Simulation summary

## reaction AlCpI2* → AlI2* + (Cp)* on Al-terminated Ni2Al3(10-11)
rev-vdW-DF2 results
length of the breaking Al-C bond in the transition state: 2.57 Å
imaginary frequency of the transition state (magnitude, rigid slab): 53 cm-1
q_ads(TS), net Bader charge: -2.09 e
ΔZPE‡ (forward): -0.03 eV

## Al(CH₃)₂Cl(ads) → Al(CH₃)Cl(ads) + CH₃(ads) on RuAl(100) (Al termination, F precoverage 13.0 nm⁻²), slab area 1.07 × 10⁻¹⁴ cm² per cell
rev-vdW-DF2 results
remark: the barrier may be too high, as the path starts above the reactants' lowest state; the surface itself rearranges; the layer rearranges into a higher form than its reference, and a lower one may exist
length of the breaking Al-C bond in the transition state: 3.47 Å
imaginary frequency of the transition state (magnitude, rigid slab): 33 cm-1
q_ads(TS), net Bader charge: 0.23 e
ΔZPE‡ (forward): 0.01 eV